DFT results

1. LaTaO4 in Cmc21, Pd substituting for Ta, 25% Pd: PBEsol+SOC (remark: doubtful: the cells may be in different spin or electronic states, so their differences needn't come from the stated change) largest on-site spin moment 0.456 μ_B
2. IrO<sub>12</sub>Sc<sub>6</sub> in R-3, neutral Ir interstitial, 38-atom cell: LDA net magnetic moment of the simulation cell (spin only) 1.006 μ_B, largest on-site spin moment 0.438 μ_B